DFT results

Q: What does r2SCAN+rVV10 give for Ta2MnS2Se4 (P3m1) (spins alternating (0001) planes)?
A: The magnetic moment is 0.00 μB per atom.

Task: estimate the LDA result for Co1 Fe1 Mn1 Ni1 (I-4m2, no. 119) (pressure: 3 GPa).
Answer: DOS near E_F (about ±0.2 eV) 1.315 states/eV per atom, mean magnitude of the group velocity on the Fermi surface 2.336 10⁵ m/s, DOS spin polarization near E_F 17.37 %, largest atomic spin magnetic moment 1.613 Bohr magnetons, magnetocrystalline anisotropy per atom (positive favours an easy axis over an easy plane) 0.024 meV/atom and K_MCA (> 0 for an easy axis) 0.388 MJ/m³